Simulation summary

- amorphous Ga-Zn-O with Ga:Zn = 2:1, O atom (bonded to 2 Ga and 1 Zn; 3.45 Å from the defect) at an O vacancy holding two H (charge +2; as one H on metal and a hydroxyl; the missing O was bonded to 2 Ga and 1 Zn; nearest metals Zn at 1.7 Å, Ga at 1.8 Å, Ga at 3.1 Å, Ga at 3.3 Å and Ga at 3.3 Å): LAK on r2SCAN geometries (remark: such values missed their lab check; a learned potential made the glass; includes a lasting rearrangement of the glass) ¹⁷O quadrupole coupling C_Q (eQV_zz/h) 5.20 MHz
- the reaction (Cp)* → cyclo[CCHCHCHCH]* + H* on Si/Ti-terminated C54-TiSi2(131) (axes a < b < c): optB88-vdW//rev-vdW-DF2 (remark: the same calculation in rev-vdW-DF2 missed its lab check) activation energy (Ea) relative to the adsorbed reactant state 1.53 eV
- 1,1,1,5,5,5-hexafluoro-2,4-pentanedione (enol tautomer) adsorbed on bare Ti(0001), intact molecule, surface coverage 0.84 nm^-2: vdW-DF2 (remark: at best metastable, as a reacted form is lower in r2SCAN+rVV10) shortest adsorbate–surface O–Ti distance 2.12 Å
- aluminum nitride, zirconium–carbon defect pair (Zr_Al–C_N), charge +1, spin 1/2, about C3v symmetry, nucleus: N with 4 Al at 1.90 to 1.96 Å, 5.08 Å from the atom with the most spin: PBEsol on HSE06 geometries ¹⁴N isotropic hyperfine coupling constant 0.77 MHz, ¹⁴N anisotropic hyperfine constant b (A∥ = a + 2b) 0.72 MHz, e²Qq/h (¹⁴N) 0.55 MHz, Voronoi spin population of the atom 0.014 electrons
- α-phase Al2O3(0001) surface after hydroxylation, with an areal density of bridging OH of 15.3 nm⁻², reaction O-H* + FeCp2 → O-Fe(C5H5)* + CpH (first ligand exchange), surface supercell of 1.37 nm²: r2SCAN+rVV10 (remark: its electronic state is in doubt) zero-point vibrational energy (ZPVE) correction to the barrier height, measured from the adsorbed state -0.23 eV, ZPE contribution to the saddle-point energy relative to the separated reactants -0.21 eV
- AlH(CH3)2 adsorbed on the mixed aluminum/rhodium-terminated (110) face of RhAl already carrying 15.8 aluminum adatoms per square nanometer, A = 1.01 nm²: rev-vdW-DF2 nearest-neighbour distance from adsorbate Al to surface Al 2.78 Å, shortest H-Al distance (adsorbate H, surface Al) 1.72 Å, aluminum–carbon bond length in the adsorbate 1.98 Å, aluminum–hydrogen bond length in the adsorbate 1.80 Å
- a Ge dangling bond (backed by three Ge) near the interface of SiO2 on Ge(001), 1.1 Å into the Ge from interface 2, total charge 0, reaction: Ge• + H2O → Ge-OH + H: HISS (remark: one path at one site in one model; the released atom ends up bonded, not free; not checked against measurements) energy of the reaction-path starting point relative to the neutral dangling bond and H2O at infinite separation -0.31 eV, FS energy referenced to the separated reactants, neutral dangling bond and gas-phase H2O 0.82 eV
- cubic yttrium(III) oxide, vacancy–silicon defect pair (V_O–Si_Y), defect charge -3, C1 point symmetry: RPBE at r2SCAN's lattice Si-O bond distance at the defect site 1.781 Å